{"formula": "CH2CCH2 adsorbed on Si-terminated IrSi(011) (axes b < a < c) precovered with 16.5 Si per nm²", "case": "1.57 nm² cell", "xc": "r2SCAN+rVV10//rev-vdW-DF2", "remark": "the same calculation in rev-vdW-DF2 missed its lab check on clean surfaces; the surface itself rearranges", "adsorption energy E_ads (negative = bound) [eV]": -2.83, "ΔE_ads relative to the clean surface (positive = weaker adsorption) [eV]": -0.49}
{"formula": "polar orthorhombic HfO2", "sg": "No. 29", "case": "complex of a substitutional C impurity at the O site and a substitutional Sc impurity at the Hf site (C_O–Sc_Hf), ground-state configuration in each charge state", "xc": "DFT-r2SCAN", "remark": "the supercell may bias an open shell's anisotropy; not checked against measurements", "minimum principal component of the elastic dipole tensor, charge state +2, Fermi level at the valence band maximum (positive for expansion) [eV]": -1.0, "intermediate principal value of the force dipole tensor (elastic dipole, positive for dilation of the crystal) in the +2 charge state, EF at the valence band top [eV]": 9.2, "P_max(q = +2, EF = E_VBM), largest eigenvalue of the elastic dipole tensor (positive = expansion) [eV]": 12.0}